First-principles data

According to r²SCAN+rVV10, the reaction Ge* + SiCl4(g) → [1 Si in Ge's place]* + GeCl4(g) at a top Ge atom (originally bonded to 5 O) on clean GeO2(110) (rutile) (A = 1.43 nm² per surface cell) (remark: not checked against measurements; sensitive to the slab's thickness) has an energy of reaction for the conversion of -1.09 eV. At the rev-vdW-DF2//r²SCAN+rVV10 level, the reaction Si* + 2 In(CH3)3(g) → [2 In in Si's place, with 2 CH3 adsorbed]* + Si(CH3)4(g) at a top Si atom (originally bonded to 4 O) on a-SiO2, 1.4 free OH per square nanometre (A = 1.45 nm² per surface cell) (remark: not checked against measurements; a state may be metastable; another Si also takes a fifth neighbour, which the equation doesn't show; one patch of a glass that a learned potential made; the site is in a strained three-membered ring; the surface is metastable, as it has a lower form) shows an energy of reaction for the conversion of -1.70 eV. At the RPBE//r²SCAN+rVV10 level, the reaction La* + NbCl5(g) → [1 Nb in La's place, with 2 Cl adsorbed]* + LaCl3(g) at a top La atom (originally bonded to 6 O) on clean (0001)-oriented surface of La2O3 in the hexagonal phase (A = 1.20 nm² per surface cell) (remark: not checked against measurements) shows an energy of reaction for the conversion of -2.81 eV. According to RPBE//r²SCAN+rVV10, the reaction Zr* + 2 B(CH3)3(g) → [2 B in Zr's place, with 2 CH3 adsorbed]* + Zr(CH3)4(g) at a top Zr atom (originally bonded to 6 O) on unmodified (-111) face of monoclinic-phase ZrO2 (A = 1.33 nm² per surface cell) (remark: not checked against measurements) has an energy of reaction for the conversion of 4.45 eV. At the RPBE//r²SCAN+rVV10 level, the reaction Ti* + 2 GaCl3(g) → [2 Ga in Ti's place, with 2 Cl adsorbed]* + TiCl4(g) at a top Ti atom (originally bonded to 5 O) on bare anatase TiO2(101) (1.55 nm² cell) (remark: not checked against measurements) shows an energy of reaction for the conversion of 0.26 eV. At the rev-vdW-DF2//r²SCAN+rVV10 level, the reaction Co* + TaCl5(g) → [1 Ta in Co's place, with 3 Cl adsorbed]* + CoCl2(g) at a top Co atom (originally bonded to 5 O) on clean (100) surface of CoO (A = 1.42 nm² per surface cell) (remark: not checked against measurements; a structure isn't fully relaxed; its electronic state is in doubt) shows an energy of reaction for the conversion of -2.69 eV.